ωB97X-D3(BJ) run on the transition state of the gas-phase protolysis WBr3Cl2 + HCl → WBr2Cl3 + HBr, doublet path finished: length of the breaking W–Br bond = 2.69 angstrom, order of the breaking tungsten-bromine bond from Mayer analysis = 0.56, length of the breaking H–Cl bond = 1.64 angstrom, order of the breaking hydrogen-chlorine bond from Mayer analysis = 0.38, forming W–Cl bond length = 2.50 angstrom, Mayer bond order of the forming W-Cl bond = 0.64